First-principles data

Q: What does r2SCAN give for matlockite-type BaFI [P4/nmm] (-0.75% uniaxial strain along [110])?
A: The energy relative to the unstrained cell is 0.228 meV/atom and the uniaxial stress, positive in tension is -0.332 GPa.

Task: estimate the r2SCAN+D3(BJ) result for BiInSb₂Te₆ [#160].
Answer: lattice constant a 4.307 Å, lattice constant c 61.42 Å, density 6.729 g/cm³ and mean distance to the nearest neighbour 3.019 Å